| Compound | Symmetry | System | Functional | Remark | Result |
|---|---|---|---|---|---|
| MgCdSnO3 | P3m1 | - | PBEsol | - | calculated band gap 0.18 eV |
| GaAlNAs | No. 156 | - | r2SCAN | - | formation enthalpy -0.44 eV per atom |
| CsKCa2As2 | Pmmm | - | PET-MAD-S 1.6 (machine-learned potential) | - | frequency of the lowest Γ-point optical mode (negative values denote imaginary frequencies) 26.40 1/cm |
| Ag2CuSn | Pm | +2.4% biaxial strain in the (001) plane, other dimensions held | PBEsol | - | nearest-neighbor distance averaged over all atoms 2.790 Å; minimum first-shell coordination distance d_min of Cu 2.729 Å; longest Cu–X distance (X = first-shell neighbor) 3.148 Å |
| ScLuO3 | No. 156 | - | PBE | - | harmonic average of the effective mass of holes over crystal directions 0.860 mₑ |
| Fe3Pt2Ni3 | Pmmm | +1% biaxial strain in the (010) plane | PBEsol | - | volume per atom 12.1 Å³ per atom |
| Ag5In4Sn | No. 8 | - | r2SCAN | - | DOS within ~0.2 eV of E_F 0.315 states/eV per atom |
| Pb3Ge2Si | No. 156 | - | MS2 | - | DOS within ~0.2 eV of E_F 0.141 states/eV per atom |
| MgZnO2 | No. 123 | - | PBE | - | electron effective mass 0.25 mₑ |
| Sn4SiGe3 | P3m1 | - | PBE | - | volume per atom 29.3 Å³ per atom |
| Ni4Al3In | Im-3m | - | PET-OMat-S (machine-learned potential) | without LO-TO splitting | highest-frequency Γ mode without LO–TO splitting 307 1/cm |
| CuZnPCl | - | sheet, on the lattice of MnZnPCl | PBE | doubtful | work function φ 5.15 eV |